crystal; case; method; remark; ΔBE(Al 2p3/2) vs. the substrate peak [eV]; Al 2p3/2 initial-state shift vs. the substrate line [eV]; final-state (screening) contribution to the Al 2p3/2 binding energy shift from the substrate line [eV]
pristine α-Al2O3(0001); "surface Al atom (bonded to 3 O, and to Cl of the adsorbate; 0.6 Å above the adsorbate-free surface's top heavy atom; one of 2 alike) beside reacted SiH2Cl2 (split into SiH2 (on O) and 2 × Cl (on Al)), coverage 0.73 per nm²"; r2SCAN ΔSCF on r2SCAN+rVV10 geometries; "its lab check passed, but had no case like this; other products may be lower"; -0.23; -0.48; 0.25
bare NiAl(110); "surface Al atom (bonded to 6 Ni and 2 Al, and to N of the adsorbate; 0.3 Å above the adsorbate-free surface's top heavy atom; one of 2 alike) beside intact adsorbed SiMe2(NMe2)2, coverage 1.08 per nm²"; r2SCAN ΔSCF on r2SCAN+rVV10 geometries; its lab check passed, but had no case like this; 0.25; 0.44; -0.19